Computed values

## a-SiO<sub>2</sub> with 4.1 OH/nm², etch step (*O)2SiF(OH) + HF(g) + H2O(g) → (*O)SiF2(OH) + *OH + H2O(g) (HF breaking the Si-O back bond, with H2O as the proton's relay), 1.45 nm² cell, Si site starting with one 1.59 Å bond to F and 1.59, 1.61 and 1.63 Å bonds to O
RPBE//r2SCAN+rVV10 results
remark: not checked against measurements; one patch of a glass that a learned potential made; one site of one small amorphous model; the reference surface relaxed to a lower form; the surface is metastable, as it has a lower form
pre-reaction coadsorption energy of both molecules, negative when bound: -0.41 eV
E<sub>rxn</sub>, isolated reactants to isolated products: 0.02 eV
energy of the separated products relative to the separated reactants, at the most favourable site found: -0.55 eV
ΔE<sub>rxn</sub> (separated reactants → adsorbed products, before desorption): -0.26 eV

## Si(110) surface with each topmost Si atom bonded to one H atom, etch step (*Si)(*SiH)2Si(OH) + H2O(g) + H2O(g) → (*SiH)2Si(OH)2 + *SiH + H2O(g) (H2O breaking the Si-Si back bond, with a second H2O as the proton's relay), simulation box with 1.25 nm² in-plane area
RPBE//r2SCAN+rVV10 results
remark: not checked against measurements
ΔE<sub>ads</sub> of the co-adsorbed reactant pair (negative if favorable): -0.26 eV
E(separated products) − E(separated reactants): -0.16 eV
ΔE (separated reactants → adsorbed products): -0.33 eV
desorption energy of the gas-phase product: 0.18 eV

## Ge(111), with one H on each top Ge atom, etch step (*Ge)3GeH + HF(g) + H2O(g) → (*Ge)3GeF + H2(g) + H2O(g) (HF replacing H, with H2O as the proton's relay), 1.25 nm² cell
r2SCAN+rVV10 results
remark: not checked against measurements
ΔE<sub>ads</sub> of the co-adsorbed reactant pair (negative if favorable): -0.72 eV
E(separated products) − E(separated reactants): -0.40 eV
ΔE (separated reactants → adsorbed products): -0.76 eV
total desorption energy of the two gaseous products: 0.36 eV

## H-terminated Si<sub>0.5</sub>Ge<sub>0.5</sub>(100)-(2×1) with one H per dimer atom, etch step (*Si)2(*SiH)Ge(OH) + H2O(g) + H2O(g) → (*Si)(*SiH)Ge(OH)2 + *SiH + H2O(g) (H2O breaking the Ge-Si back bond, with a second H2O as the proton's relay), Ge site with initial bond lengths Ge-O 1.81 Å and Ge-Si 2.40, 2.41, 2.46 Å, breaking the 2.41 Å bond, 1.22 nm² cell
rev-vdW-DF2//r2SCAN+rVV10 results
remark: not checked against measurements; one random arrangement of the alloy
ΔE<sub>ads</sub> of the co-adsorbed reactant pair (negative if favorable): -0.90 eV
E(separated products) − E(separated reactants): 0.32 eV
ΔE (separated reactants → adsorbed products): -0.13 eV
desorption energy of the gas-phase product: 0.45 eV

## amorphous Si3N4 with 4.3 NH2 and 4.3 NH per nm², etch step (*N)3Si(NH2) + HF(g) + NH3(g) → (*N)3SiF + NH3(g) + NH3(g) (HF replacing NH2, with NH3 as the proton's relay), at the Si that starts bonded to N at 1.72, N at 1.75, N at 1.77 and N at 1.77 Å, whose 1.72 Å bond breaks, 1.16 nm² cell
RPBE//r2SCAN+rVV10 results
remark: not checked against measurements; a lower adsorbed state, with the proton already passed, may exist; a proton is already shared or passed in the adsorbed state; one patch of a glass that a learned potential made; one site of one small amorphous model; the surface is metastable, as it has a lower form
ΔE<sub>ads</sub> of the co-adsorbed reactant pair (negative if favorable): -0.55 eV

## (-111) surface of hydroxylated monoclinic HfO<sub>2</sub>, 2.3 bridging and 2.3 terminal OH/nm², etch step *Hf + *OH + HF(g) + H2O(g) → *Hf-F + H2O(g) + H2O(g) (HF turning OH into H2O, with H2O as the proton's relay), periodic surface cell, 1.31 nm² in area
RPBE//r2SCAN+rVV10 results
remark: not checked against measurements
pre-reaction coadsorption energy of both molecules, negative when bound: -1.18 eV
E<sub>rxn</sub>, isolated reactants to isolated products: -0.42 eV
energy of the separated products relative to the separated reactants, at the most favourable site found: -0.71 eV
ΔE<sub>rxn</sub> (separated reactants → adsorbed products, before desorption): -1.50 eV

## InP(100)-(2×2), ending in P dimers with one H each, etch step *In + *PH + HF(g) + H2O(g) → *In-F + *PH-H + H2O(g) (HF splitting its H-F bond over In and PH, with H2O as the proton's relay), periodic surface cell, 1.39 nm² in area
RPBE//r2SCAN+rVV10 results
remark: not checked against measurements
pre-reaction coadsorption energy of both molecules, negative when bound: -0.51 eV
E<sub>rxn</sub>, isolated reactants to isolated products: -0.26 eV
ΔE<sub>rxn</sub> (separated reactants → adsorbed products, before desorption): -0.34 eV
desorption energy (E<sub>des</sub>) of the gas-phase product: 0.08 eV